Calculated properties

According to HSE06, LuYSi<sub>2</sub>O<sub>7</sub> [C2] has a computed E<sub>g</sub>^dir of 6.57 eV and a computed band gap including spin-orbit coupling of 6.51 eV.
At the HSE06 level, Na8P2S [C2/m] shows a computed E<sub>g</sub>^dir of 1.16 eV and a computed band gap including spin-orbit coupling of 1.11 eV.
According to HSE06, MnNbVO<sub>6</sub> [P2<sub>1</sub>/m] has a computed E<sub>g</sub>^dir of 2.46 eV.
According to HSE06, NaTlUS<sub>3</sub> [P2<sub>1</sub>/m] has a computed E<sub>g</sub>^dir of 1.95 eV.
At the HSE06 level, TlNb2PS10 [Pc] shows a computed E<sub>g</sub>^dir of 2.17 eV, a computed band gap including spin-orbit coupling of 2.06 eV and a computed smallest direct gap including spin–orbit coupling (SOC) of 2.10 eV.
According to HSE06, RbK3(O2)4 [#139] has a computed E<sub>g</sub>^dir of 2.16 eV.
According to HSE06, Al<sub>2</sub>AmSe<sub>4</sub> [Cccm] has a computed E<sub>g</sub>^dir of 2.21 eV and a computed band gap including spin-orbit coupling of 1.62 eV.
According to HSE06, NaMg<sub>2</sub>GaS<sub>4</sub> [I-42m] has a computed E<sub>g</sub>^dir of 4.18 eV and a computed band gap including spin-orbit coupling of 4.17 eV.
At the HSE06 level, huntite CaMg<sub>3</sub>(CO<sub>3</sub>)<sub>4</sub> shows a computed E<sub>g</sub>^dir of 7.05 eV and a computed band gap including spin-orbit coupling of 7.03 eV.
According to HSE06, Ag<sub>3</sub>(SO<sub>4</sub>)Cl [P-43m] has a computed E<sub>g</sub>^dir of 4.37 eV and a computed band gap including spin-orbit coupling of 2.77 eV.
At the HSE06 level, FrSmZnSe<sub>3</sub> [Cmcm] (remark: 4f levels left out) shows a computed E<sub>g</sub>^dir of 2.91 eV, a computed band gap including spin-orbit coupling of 2.79 eV and a computed smallest direct gap including spin–orbit coupling (SOC) of 2.79 eV.
At the r2SCAN+rVV10 level, C26H28CdN4O8 [P-1] shows a computed E<sub>g</sub>^dir of 2.93 eV.